{"formula": "amorphous HfO2 bearing 6.7 OH groups per square nanometer", "case": "N atom (in C8H24N4Ta; bonded to 2 C and Ta, and to Hf of the surface) of the adsorbed product of the step O-H* + Ta(NMe2)5 → O-Ta(NMe2)4* + HNMe2, θ = 0.84 nm⁻²", "xc": "HSE06 ΔSCF on r²SCAN+rVV10 geometries", "remark": "its lab check passed, but had no case like this; one small patch, and a learned potential made the glass; the product may have lower forms", "N 1s binding energy (referenced to the vacuum level of the adsorbate-free surface, calibrated to one measured line) [eV]": 402.98}
{"formula": "α-cristobalite SiO2(101) surface with 4.9 single silanol groups per nm²", "case": "N atom (in C4H13N2O3Si; bonded to 2 C and Si) of the adsorbed product of the step O-SiH(NMe2)2* + O3 → O-Si(NMe2)2(OOOH)* (earlier: SiH(NMe2)3 binds at O-H and loses NMe2 as HNMe2), θ = 0.61 nm⁻²", "xc": "r²SCAN ΔSCF on r²SCAN+rVV10 geometries", "remark": "its lab check passed, but had no case like this; the product may have lower forms", "N 1s binding energy (referenced to the vacuum level of the adsorbate-free surface, calibrated to one measured line) [eV]": 404.30}
{"formula": "clean β-Si3N4(10-10) surface", "case": "surface N atom (bonded to 3 Si, and to Al of the adsorbate; level with the adsorbate-free surface's top heavy atom) beside reacted AlCl3 (split into AlCl (on N) and 2 × Cl (on Si)), θ = 0.76 nm⁻²", "xc": "r²SCAN ΔSCF on r²SCAN+rVV10 geometries", "remark": "its lab check passed, but had no case like this; other products may be lower", "N 1s binding energy (referenced to the vacuum level of the adsorbate-free surface, calibrated to one measured line) [eV]": 404.32, "XPS chemical shift of N 1s from the substrate component [eV]": 0.81, "initial-state N 1s chemical shift referenced to the substrate signal [eV]": 0.86, "final-state contribution to the N 1s core-level shift relative to the substrate peak [eV]": -0.05}
{"formula": "hydroxylated anatase TiO2(001), with 4.7 terminal OH per nm²", "case": "N atom (bonded to H and 2 C, and to Ti of the surface) of intact adsorbed HNMe2, coverage 0.78 per nm²", "xc": "HSE06 ΔSCF on r²SCAN+rVV10 geometries", "remark": "the real surface's full reconstruction is left out; at best metastable, as a reacted form is lower", "N 1s binding energy (referenced to the vacuum level of the adsorbate-free surface, calibrated to one measured line) [eV]": 405.59}